## 4H-SiC, O–Ga complex (O_C–Ga_Si), 4H polytype, charge 0, spin 1/2, on the hexagonal site of Si and the quasi-cubic site of C, about C1 symmetry, nucleus: Si with 3 C at 1.85 Å, with the most spin
DD-PBE0 on HSE06 geometries results
remark: the isotropic part lacks core polarization
isotropic ²⁹Si hyperfine coupling a: -205 MHz
axial ²⁹Si hyperfine coupling b (A∥ = a + 2b): -53.0 MHz